Computed values

1. trigonal SnZrC2 in P3m1, point defect V_C^{×} (site 4 of 8), cell size N_atoms = 48: DFT-PBE (remark: doubtful: the moment doesn't fit the electron count, so bands are partly filled on this k-mesh) total spin magnetic moment of the cell 0.886 Bohr magnetons, largest local magnetic moment (spin contribution) 0.050 Bohr magnetons
2. In3Al2NAs4 in Cm: DFT-PBEsol cell length a 6.980 Å, unit cell dimension b 4.028 Å, unit-cell parameter c 16.77 Å
3. monoclinic Zn2Hg4SeS2Te3 in Pm: DFT-PBEsol ΔE_mix vs. Pm Hg4Zn2Se3Te3 and Pm Hg4Zn2S3Te3 -0.833 meV per atom
4. ordered Mg0.75Cd0.25, thin (111)-oriented layer, ~13 Å thick, outermost Cd replaced by Sn: RPBE (remark: doubtful) vacuum work function 3.3 eV
5. rhombohedral MoTiC2 in R-3m, point defect V_Mo^{×}, cell size N_atoms = 28: DFT-PBE D(E) averaged from about 0.4 eV below to about 0.4 eV above EF 0.343 states/eV per atom
6. TaNbMo4P6 in Cm: DFT-r2SCAN cell length a 11.31 Å, unit cell dimension b 6.449 Å, unit-cell parameter c 5.660 Å
7. rhombohedral TiSi4C5 in R3m, point defect Al_Si (site 2 of 4), 1/16 substitution: PET-OMat-S (machine-learned potential) substitution energy E_sub 1.5 eV
8. Ti4Mn2BeOs in P4/mmm: DFT-r2SCAN calculated Eg 0.0 eV